First-principles data

| formula | symmetry | system | method | result |
|---|---|---|---|---|
| gurimite (barium orthovanadate) | - | (01-15) surface | DFT-r2SCAN | γ_surf 0.64 J/m2 |
| Zr6Ru6OsAl | R-3 | - | DFT-r2SCAN | magnetization M 0.00 μB/atom |
| SrRu8O20 | P-421m | - | DFT-HSE06 | calculated electronic band gap 0.51 eV |
| tribarium diarsenate | R-3m | - | DFT-r2SCAN | electron–phonon contribution to dE_g/dT near 300 K (r2SCAN phonons, no thermal expansion) -1.772 meV/K |
| PtGe3O8 | C2/c | - | DFT-r2SCAN | shear modulus G 142 GPa; modulus of elasticity 359 GPa |
| Be2Au4O5(OH)3F3 | P21/m | - | DFT-HSE06 | calculated electronic band gap 3.03 eV |
| Y5AgAlBi | Fmmm | neutral Bi vacancy | DFT-r2SCAN | total magnetic moment difference (cell with one vacancy minus perfect cell) 0.00 μB |
| TaWSe4 | P-3m1 | (0001) surface | rVV10 | γ_surf 0.23 J/m2 |
| NbVO5 | Pnma | - | DFT-r2SCAN | ρ 3.22 g cm⁻³; ΔE vs. competing phases -35 meV per atom; cohesion energy 6.33 eV/atom |
| Rh2Ir7HgSn8Bi2 | R-3m | - | DFT-r2SCAN | crystal elongation from the Wulff construction 1; degree of flatness of the equilibrium particle shape 4.15; proportion of the equilibrium particle surface occupied by the dominant facet type 69 %; area-weighted mean surface energy from the Wulff construction 0.52 J/m2; formation energy at a particle size of 5 nm -0.098 eV/atom; particle sphericity from the Wulff construction 0.65 |
| CaLaRu2Ge2 | Pmma | - | DFT-r2SCAN | E_f -0.66 eV/atom |
| Ru8Al3Ge4Si3 | R-3m | - | DFT-r2SCAN | magnetization M 0.00 μB/atom |